Calculations on SrPbH2O2ClBr (space group P3m1) (under uniaxial strain of +1.6% in the [11-20] direction, other dimensions fixed) with B1WC yield a theoretical Eg^dir of 4.723 eV.